Calculated properties

Pt2Pb5 (R-3m) (on the lattice of Pt2Sn5) was studied in PET-OMAD-S (machine-learned potential), where its bulk modulus equals 122 GPa. Within HSE06 hybrid DFT, trigonal MgCdS$_{2}$ (P3m1) is found to have a theoretical E$_{g}$ of 3.02 eV. triclinic C$_{7}$H$_{5}$NO$_{5}$ (P-1) (+1.5% biaxial strain in the (001) plane) was studied in HSE06+D3, where its distance from hydrogen to the furthest atom in its first coordination sphere equals 1.082 Å. Within GGA-PBEsol, Ge5Si3C6 (Cm) is found to have a DOS near E$_{F}$ (about ±0.4 eV) of 0.107 states/eV per atom. trigonal Ba$_{2}$In$_{6}$Cd (P-3m1) was studied in GGA-PBEsol, where its softest optical mode frequency at q = 0 (negative if unstable) equals 45.23 cm-1. trigonal Y$_{2}$Ni$_{4}$In$_{3}$ (P-3m1) was studied in GGA-PBEsol, where its volume per atom equals 17.2 Å³/atom. La4Ni6Pt2SiGe7 (I-42m) was studied in HSE06 hybrid DFT, where its formation energy from the elements equals -0.84 eV/atom. Within TASK, monoclinic MnBi$_{2}$S$_{4}$ (C2/m) (spins alternating (001) planes) is found to have a magnetization M of 0.00 Bohr magnetons per atom. Within r2SCAN meta-GGA, rhombohedral Sr$_{2}$BaAsPO$_{8}$ (R3m) is found to have a formation energy from the elements of -2.86 eV/atom. orthorhombic Sr$_{2}$ZnPBi (Cmc2$_{1}$) (at 4 GPa) was studied in r2SCAN meta-GGA (remark: doubtful: the gap is so narrow that the bands may be crossed or inverted), where its theoretical lowest direct bandgap equals 0.128 eV. orthorhombic HfTiPt$_{3}$Ni$_{3}$ (Fmmm) was studied in r2SCAN meta-GGA, where its lattice parameter a equals 7.570 Å, its length of lattice vector b equals 7.707 Å, its lattice parameter c equals 15.22 Å, its ρ equals 14.78 g/cm³, its mean nearest-neighbour distance equals 2.635 Å and its minimum first-shell coordination distance d$_{min}$ of Ni equals 2.623 Å. Rb3NaAu2P2 (Pm) was studied in r2SCANh, where its theoretical lowest direct bandgap equals 1.552 eV. Within rev-vdW-DF2, orthorhombic NiNO$_{2}$F$_{6}$ (Cmmm) (on the lattice of PtNO2F6) (remark: doubtful: the average over energy may be far from the value at the Fermi level itself, and can even change the other way) is found to have a DOS near E$_{F}$ (about ±0.2 eV) of 0.976 states/eV per atom. Within r2SCAN meta-GGA, orthorhombic Pd$_{3}$Ag$_{2}$Bi (Cmmm) is found to have a formation energy from the elements of -0.14 eV/atom. In4As3Sb (R3m) was studied in MS-B86bl, where its theoretical E$_{g}$ equals 0.00 eV. Within r2SCAN+D3(BJ), tetragonal Nb$_{3}$Te$_{2}$ (I4/mmm) (+0.75% uniaxial strain along [110]) is found to have a lattice parameter a of 3.500 Å, a lattice parameter c of 18.19 Å, a ρ of 7.959 g/cm³, a mean nearest-neighbour distance of 2.872 Å, a minimum first-shell coordination distance d$_{min}$ of Nb of 2.868 Å and a distance from niobium to the furthest atom in its first coordination sphere of 3.017 Å.